Compound & Theory & Remark & Result \\
\hline
amorphous Ge34As29Se37 & r2SCAN+rVV10 & a learned potential made the glass; its conductivities tend to be high & Cahill-Pohl minimum thermal conductivity at 300 K 0.37 W/(m K); Cahill-Pohl minimum thermal conductivity at high temperature 0.38 W/(m K); longitudinal speed of sound 2.84 km/s; transverse speed of sound 1.61 km/s \\
Fe60Y19Si7B14 glass & r²SCAN & a learned potential made the glass; this method failed its lab check & vibrational thermal conductivity at 300 K 0.61 W/(m K) \\